Calculated properties

1. low quartz (silica), defect pair of boron at the silicon position and zirconium at the silicon position, charge 0, spin 1/2, about C1 symmetry, nucleus: O with 1 B at 1.49 Å and 1 Si at 1.64 Å, 2.09 Å from the atom with the most spin: HSE ¹⁷O A-tensor eigenvalue of smallest magnitude 29.8 MHz, ¹⁷O principal hyperfine coupling constant (middle by magnitude) 30.2 MHz, ¹⁷O HFC principal value A_ii (greatest in magnitude) -163 MHz, core contribution to the ¹⁷O Fermi contact term 54.0 MHz
2. beta-gallium oxide, defect pair of calcium at the gallium position and titanium at the gallium position, charge +1, spin 1/2, on the Ga site with 6 O at a mean 2.00 Å and the Ga site with 6 O at a mean 2.00 Å, about C1 symmetry, nucleus: O with 3 Ga at 1.84 to 1.97 Å, 2.79 Å from the atom with the most spin: HSE ¹⁷O A-tensor eigenvalue of smallest magnitude -1.93 MHz, ¹⁷O principal hyperfine coupling constant (middle by magnitude) -2.19 MHz, ¹⁷O HFC principal value A_ii (greatest in magnitude) -35.2 MHz, core contribution to the ¹⁷O Fermi contact term 9.16 MHz
3. monoclinic hafnium oxide, defect pair of barium at the hafnium position and sulfur at the oxygen position, charge +1, spin 1/2, on the O site with 3 Hf at a mean 2.08 Å, about C1 symmetry, nucleus: O with 1 S at 1.66 Å, 2 Hf at 2.19 to 2.27 Å and 1 Ba at 2.59 Å, 1.66 Å from the atom with the most spin: HSE (remark: this charge is never the stable one) ¹⁷O A-tensor eigenvalue of smallest magnitude 1.12 MHz, ¹⁷O principal hyperfine coupling constant (middle by magnitude) -2.65 MHz, ¹⁷O HFC principal value A_ii (greatest in magnitude) -65.2 MHz, core contribution to the ¹⁷O Fermi contact term 16.2 MHz
4. zinc oxide, defect pair of copper at the zinc position and an oxygen vacancy defect, charge 0, spin 1/2, about Cs symmetry, nucleus: O with 4 Zn at 1.97 to 2.01 Å, 3.12 Å from the atom with the most spin: HSE (remark: this charge is never the stable one) ¹⁷O A-tensor eigenvalue of smallest magnitude -0.64 MHz, ¹⁷O principal hyperfine coupling constant (middle by magnitude) -0.71 MHz, ¹⁷O HFC principal value A_ii (greatest in magnitude) -3.96 MHz, core contribution to the ¹⁷O Fermi contact term 0.66 MHz
5. cubic yttrium oxide (Ia-3), defect pair of nitrogen at the oxygen position and an yttrium vacancy defect, charge +1, spin 1/2, on the Y site with 6 O at a mean 2.28 Å, about C1 symmetry, nucleus: O with 4 Y at 2.27 to 2.33 Å, 3.84 Å from the atom with the most spin, mean of 2 alike: HSE ¹⁷O A-tensor eigenvalue of smallest magnitude -0.64 MHz, ¹⁷O principal hyperfine coupling constant (middle by magnitude) -0.68 MHz, ¹⁷O HFC principal value A_ii (greatest in magnitude) -3.85 MHz, core contribution to the ¹⁷O Fermi contact term 0.73 MHz
6. HfZrO4 (Pc), Sr on Hf's site next to interstitial H, polar orthorhombic phase, Hf and Zr in alternate (001) planes, charge 0, spin 1/2, about C1 symmetry, nucleus: O with 1 O at 2.08 Å, 2 Zr at 2.21 to 2.31 Å and 2 Hf at 2.23 to 2.24 Å, 2.08 Å from the atom with the most spin: HSE (remark: this charge is never the stable one) ¹⁷O A-tensor eigenvalue of smallest magnitude -14.6 MHz, ¹⁷O principal hyperfine coupling constant (middle by magnitude) -15.1 MHz, ¹⁷O HFC principal value A_ii (greatest in magnitude) -192 MHz, core contribution to the ¹⁷O Fermi contact term 50.4 MHz
7. theta-alumina, defect pair of hafnium at the aluminum position and magnesium at the aluminum position, charge -1, spin 1/2, on the Al site with 6 O at a mean 1.93 Å and the Al site with 6 O at a mean 1.93 Å, about C1 symmetry, nucleus: O with 3 Al at 1.78 to 1.83 Å, 3.18 Å from the atom with the most spin: HSE ¹⁷O A-tensor eigenvalue of smallest magnitude -90.7 MHz, ¹⁷O principal hyperfine coupling constant (middle by magnitude) -91.8 MHz, ¹⁷O HFC principal value A_ii (greatest in magnitude) -119 MHz, core contribution to the ¹⁷O Fermi contact term 5.65 MHz
8. hafnium silicate (I41/amd), nickel at the hafnium position, charge 0, spin 1, about C1 symmetry, nucleus: O with 1 Si at 1.62 Å, 1 Ni at 2.12 Å and 1 Hf at 2.17 Å, 2.12 Å from the atom with the most spin: HSE ¹⁷O A-tensor eigenvalue of smallest magnitude -18.5 MHz, ¹⁷O principal hyperfine coupling constant (middle by magnitude) -18.5 MHz, ¹⁷O HFC principal value A_ii (greatest in magnitude) -28.0 MHz, core contribution to the ¹⁷O Fermi contact term 1.61 MHz
9. monoclinic zirconia (P21/c), defect pair of chlorine at the oxygen position and tantalum at the zirconium position, charge 0, spin 1, on the O site with 3 Zr at a mean 2.09 Å, about C1 symmetry, nucleus: O with 1 Ta at 2.10 Å and 3 Zr at 2.14 to 2.27 Å, 2.1 Å from the atom with the most spin: HSE ¹⁷O A-tensor eigenvalue of smallest magnitude 1.30 MHz, ¹⁷O principal hyperfine coupling constant (middle by magnitude) -5.81 MHz, ¹⁷O HFC principal value A_ii (greatest in magnitude) 6.49 MHz, core contribution to the ¹⁷O Fermi contact term 2.21 MHz
10. magnesium oxide, hafnium at the magnesium position, charge 0, spin 1, about C2h symmetry, nucleus: O with 6 Mg at 2.07 to 2.11 Å, 4.74 Å from the atom with the most spin, mean of 4 alike: HSE ¹⁷O A-tensor eigenvalue of smallest magnitude -4.06 MHz, ¹⁷O principal hyperfine coupling constant (middle by magnitude) -4.07 MHz, ¹⁷O HFC principal value A_ii (greatest in magnitude) -4.49 MHz, core contribution to the ¹⁷O Fermi contact term -0.04 MHz
11. rutile titanium dioxide (P42/mnm), defect pair of aluminum at the titanium position and the hydrogen interstitial, charge +1, spin 1/2, about C1 symmetry, nucleus: O with 2 Ti at 1.85 to 2.06 Å and 1 Al at 1.95 Å, 2.68 Å from the atom with the most spin: HSE ¹⁷O A-tensor eigenvalue of smallest magnitude -2.65 MHz, ¹⁷O principal hyperfine coupling constant (middle by magnitude) -2.78 MHz, ¹⁷O HFC principal value A_ii (greatest in magnitude) -15.5 MHz, core contribution to the ¹⁷O Fermi contact term 3.35 MHz
12. alpha-quartz germanium dioxide (P3121), defect pair of nitrogen at the oxygen position and the hydrogen interstitial, charge +1, spin 1/2, about C1 symmetry, nucleus: O with 2 Ge at 1.73 to 1.75 Å, 2.77 Å from the atom with the most spin: HSE ¹⁷O A-tensor eigenvalue of smallest magnitude -0.19 MHz, ¹⁷O principal hyperfine coupling constant (middle by magnitude) -0.45 MHz, ¹⁷O HFC principal value A_ii (greatest in magnitude) -14.4 MHz, core contribution to the ¹⁷O Fermi contact term 3.44 MHz
13. antiferrodistortive strontium titanate, palladium at the titanium position, charge -1, spin 1/2, about C1 symmetry, nucleus: O with 1 Ti at 1.94 Å, 1 Pd at 1.99 Å and 4 Sr at 2.62 to 2.89 Å, 1.99 Å from the atom with the most spin: HSE (remark: some of the distortion may be the host's own) ¹⁷O A-tensor eigenvalue of smallest magnitude -13.2 MHz, ¹⁷O principal hyperfine coupling constant (middle by magnitude) -13.2 MHz, ¹⁷O HFC principal value A_ii (greatest in magnitude) -20.8 MHz, core contribution to the ¹⁷O Fermi contact term 1.33 MHz